We ran DFT-PBE on Li2W3O10 (C2) and found that its energy of formation is -2.12 eV per atom.
We ran r²SCAN+U+rVV10 on Mo2Cl7 (Cmm2) and found that its energy of formation is -1.09 eV per atom.
We ran DFT-PBE on GdMg7 (R-3m) and found that its energy of formation is -0.02 eV per atom.
When K3PdO3 (P-1) is calculated with DFT (r2SCAN), the energy of formation is -1.18 eV per atom.
We ran DFT (r2SCAN) on MnP-type iron monophosphide (NSP calculation) and found that its energy of formation is -0.37 eV per atom. In the lab, FeP (Pnma) shows a formation enthalpy of -30 kcal/mol (298 K).
We ran DFT (r2SCAN) on LuZnAl (P-6m2) and found that its energy of formation is -0.49 eV per atom.
When Al(CO3)(OH) (Cc) is calculated with hybrid DFT (HSE06), the energy of formation is -1.89 eV per atom.
We ran DFT-PBE on LaIrIn2 (Cmcm) and found that its energy of formation is -0.57 eV per atom.
When ZrPt (Cm) (NSP calculation) is calculated with DFT (r2SCAN), the energy of formation is -1.21 eV per atom. As measured, ZrPt (Cmcm) has a formation enthalpy of -190 kJ/mol.
When Na2LiBO3 (P-1) is calculated with DFT (r2SCAN), the energy of formation is -2.24 eV per atom.
When URhB4 (Cmmm) is calculated with DFT (r2SCAN), the energy of formation is -0.55 eV per atom.
We ran DFT-PBE on HfGa4 (C2/m) (NSP calculation) and found that its energy of formation is -0.27 eV per atom.
We ran r²SCAN+rVV10 on PbTa2S2 (P-3m1) and found that its energy of formation is -0.74 eV per atom.
We ran r²SCANh on AgPa(BO3)2 (R-3) and found that its energy of formation is -2.65 eV per atom.
When Mn3Al8O18 (P2/c) is calculated with r²SCAN+U, the energy of formation is -2.88 eV per atom.
We ran r²SCAN+U on Rb2MnF4 (I-42m) and found that its energy of formation is -2.83 eV per atom.